r²SCAN predicts that one additional H atom incorporated in an amorphous W4N matrix (in one cell, at the most stable site, with nearby atoms W 1.89, W 1.90, W 1.94 Å away) (remark: a learned potential made the glass) has a lowest of the three local vibrational mode (LVM) frequencies of H in the frozen host of 602 1/cm, a ν2 of H (fixed host, ν1 ≤ ν2 ≤ ν3) of 1274 1/cm and a vibration frequency of the stiffest of the three hydrogen modes in a static host of 1343 1/cm.

r²SCAN predicts that one additional H atom incorporated in an amorphous Cu60Zr40 matrix (in one cell, at the most stable site, with nearby atoms Zr 2.03, Zr 2.05, Zr 2.10, Zr 2.10 Å away) (remark: a learned potential made the glass) has a lowest of the three local vibrational mode (LVM) frequencies of H in the frozen host of 1020 1/cm, a ν2 of H (fixed host, ν1 ≤ ν2 ≤ ν3) of 1182 1/cm and a vibration frequency of the stiffest of the three hydrogen modes in a static host of 1255 1/cm.